DFT results

Compound & Space group & System & Functional & Result \\
\hline
HfPdSb & Pnma & Bi substituting for Sb, 1 in 8 & TM & density of states N(E) averaged over approximately EF ± 0.4 eV 0.418 states/eV per atom \\
Y6Si2PTe3 & C2/m, monoclinic & - & r2SCAN+SOC & density of states N(E) averaged over approximately EF ± 0.4 eV 0.232 states/eV per atom \\
TaW3S5Se3 & P1, triclinic & - & r2SCAN+D3(BJ)-ATM & density of states N(E) averaged over approximately EF ± 0.4 eV 0.245 states/eV per atom \\
Y5AgCu2 & I4/mcm, tetragonal & - & DFT (LDA) & density of states N(E) averaged over approximately EF ± 0.4 eV 1.256 states/eV per atom \\
Ba2ZnAl & R3m & In substituting for Al, 1 in 7 & DFT-r2SCAN & density of states N(E) averaged over approximately EF ± 0.4 eV 0.975 states/eV per atom \\
TaWAs2 & Amm2, orthorhombic & - & MS-B86bl & density of states N(E) averaged over approximately EF ± 0.4 eV 0.557 states/eV per atom \\
Nb2Si3C5 & P3m1, trigonal & B substitutional on C (site 3 of 5), 1 in 20 & DFT-PBEsol & density of states N(E) averaged over approximately EF ± 0.4 eV 0.332 states/eV per atom \\
Ni3Cu3S8 & R-3m, rhombohedral & Au substitutional on Cu (6-fold site), 1 in 6 & WC & density of states N(E) averaged over approximately EF ± 0.4 eV 0.639 states/eV per atom \\
Ge2SbTe4 & P-1, triclinic & Cl substitutional on Te (5-fold site), 1 in 20 & DFT-r2SCAN & density of states N(E) averaged over approximately EF ± 0.4 eV 0.315 states/eV per atom \\
Ti4Ir3 & P-1, triclinic & - & DFT-r2SCAN & density of states N(E) averaged over approximately EF ± 0.4 eV 0.751 states/eV per atom \\
tetrataenite (NiFe) & - & Sb substitutional on Fe, 1 in 16 & DFT-r2SCAN & density of states N(E) averaged over approximately EF ± 0.4 eV 0.602 states/eV per atom; DOS spin polarization near EF -51.90 %; net magnetic moment of the simulation cell (spin only) 53.55 μB; maximum local spin moment 3.040 μB \\
Pd3In & P6_3/mmc, hexagonal & neutral In-on-Pd antisite, 24-atom cell & DFT-HSE06 & density of states N(E) averaged over approximately EF ± 0.4 eV 0.252 states/eV per atom \\
ScNbSi & I4/mmm, tetragonal & neutral Sc-on-Nb antisite, 30-atom cell & r2SCAN+rVV10 & density of states N(E) averaged over approximately EF ± 0.4 eV 0.824 states/eV per atom \\
CoMg4 & Pm-3m, cubic & - & mBEEF & density of states N(E) averaged over approximately EF ± 0.4 eV 0.528 states/eV per atom \\
Sc4IrCu2In & R-3m & - & DFT-HSE06 & density of states N(E) averaged over approximately EF ± 0.4 eV 0.481 states/eV per atom \\
Ta5Nb2C7 & R-3m, rhombohedral & vanadium substitutional on Ta (site 2 of 3), 6.67% V & DFT-r2SCAN & density of states N(E) averaged over approximately EF ± 0.4 eV 0.334 states/eV per atom \\